Q: What does BEEF-vdW give for Ta2Ru3IrAl2 [P4mm]?
A: The density of states N(E) averaged over approximately E$_F$ ± 0.2 eV is 0.554 states/eV per atom.

Task: estimate the LDA (VWN) result for cubic ScTiCo$_4$ [F$\bar{4}$3m].
Answer: density of states N(E) averaged over approximately E$_F$ ± 0.2 eV 1.111 states/eV per atom

Task: estimate the DFT-r2SCAN result for hexagonal Ir$_6$Ge$_2$Si [P$\bar{6}$].
Answer: density of states N(E) averaged over approximately E$_F$ ± 0.2 eV 0.910 states/eV per atom

Q: What does DFT-PBEsol give for Ca3AgMg2 [P4/mmm] (on the lattice of Ca3AgIn2)?
A: The density of states N(E) averaged over approximately E$_F$ ± 0.2 eV is 0.813 states/eV per atom, the polarization-averaged intraband plasma energy is 5.061 eV, the ω$_p$ (basal plane) is 5.122 eV, the Drude plasma frequency for light polarized along c is 4.936 eV, the orientation-averaged ρλ product is 11.91 10⁻¹⁶ Ω m² and the basal-plane resistivity scaling figure of merit (ρ$_{0λ}$) is 11.76 10⁻¹⁶ Ω m².

Q: What does GAM give for trigonal TaNbC [P31m]?
A: The density of states N(E) averaged over approximately E$_F$ ± 0.2 eV is 0.391 states/eV per atom.

Task: estimate the DFT-HSE06 result for PdAu3 [I4/mmm].
Answer: density of states N(E) averaged over approximately E$_F$ ± 0.2 eV 0.243 states/eV per atom

Task: estimate the DFT-PBEsol result for tetragonal HgCu$_4$ [I4/m].
Answer: density of states N(E) averaged over approximately E$_F$ ± 0.2 eV 0.286 states/eV per atom, G$_{Hill}$ 35.47 GPa, VRH Young's modulus 98.45 GPa, elastic stiffness coefficient c$_{11}$ 187.3 GPa, elastic stiffness coefficient c$_{12}$ 109.7 GPa and elastic stiffness coefficient c$_{13}$ 139.2 GPa

Task: estimate the DFT-r2SCAN result for cubic Rb$_2$NaCaF$_6$ [Fm$\bar{3}$m] (at a pressure of 12 GPa) (remark: doubtful: a missing or small moment may come from starting with too little spin, or none).
Answer: density of states N(E) averaged over approximately E$_F$ ± 0.2 eV 1.752 states/eV per atom

Q: What does r2SCAN+rVV10 give for orthorhombic VCr$_3$B$_2$ [Fmm2] (uniaxial [001] strain of +1.6%, laterally clamped)?
A: The density of states N(E) averaged over approximately E$_F$ ± 0.2 eV is 0.742 states/eV per atom, the elastic strain energy is 3.932 meV per atom and the applied uniaxial stress (σ > 0 for tension) is 8.291 GPa.

Q: What does rSCAN give for RhPt [R-3m]?
A: The density of states N(E) averaged over approximately E$_F$ ± 0.2 eV is 1.645 states/eV per atom and the mean Fermi speed is 4.316 10⁵ m/s.

Task: estimate the DFT-PBEsol result for CaF2-type nickel disilicide (+4.5% shear deformation between [110] and [001]).
Answer: density of states N(E) averaged over approximately E$_F$ ± 0.2 eV 0.308 states/eV per atom, mean Fermi speed 6.287 10⁵ m/s, elastic strain energy 6.379 meV per atom and τ$_{shear}$ 3.592 GPa

Q: What does MS2 give for PtAg2CuAl4 [P3m1]?
A: The density of states N(E) averaged over approximately E$_F$ ± 0.2 eV is 0.182 states/eV per atom.

Q: What does MS0 give for rhombohedral CaTaP$_2$ [R$\bar{3}$m]?
A: The density of states N(E) averaged over approximately E$_F$ ± 0.2 eV is 0.496 states/eV per atom and the mean Fermi speed is 4.522 10⁵ m/s.

Q: What does WC give for tetragonal NbCuAl [P4/nmm]?
A: The density of states N(E) averaged over approximately E$_F$ ± 0.2 eV is 0.565 states/eV per atom.

Q: What does revTPSS give for hexagonal Nb$_4$Se$_3$S [P$\bar{6}$m2] (at a pressure of 5 GPa) (remark: doubtful: the average over energy may be far from the value at the Fermi level itself, and can even change the other way)?
A: The density of states N(E) averaged over approximately E$_F$ ± 0.2 eV is 0.514 states/eV per atom.

Task: estimate the HISS result for orthorhombic LaIrRh [Imma].
Answer: density of states N(E) averaged over approximately E$_F$ ± 0.2 eV 0.286 states/eV per atom